formula; case; functional; remark; nuclear quadrupole coupling constant C_Q of ⁷¹Ga [MHz]
amorphous In-Ga-O with In:Ga = 1:2; Ga atom (bonded to 5 O at 1.85 to 2.11 Å) (the lower in coupling of 2 such), non-defective cell, melt-quench realization 3; HSE06 on r2SCAN geometries; "such values missed their lab check; a learned potential made the glass"; -15.5